| Formula | Symmetry | Case | Method | Remark | Harmonic average of the effective mass of holes over crystal directions [m0] |
|---|---|---|---|---|---|
| H6VO3F3 | #160 | at 3 GPa | v2-sregTM | doubtful | 5.623 |
| Ge6SSe4Te | P3m1 | - | PBEsol | doubtful: the gap is so narrow that the bands may be inverted | 0.340 |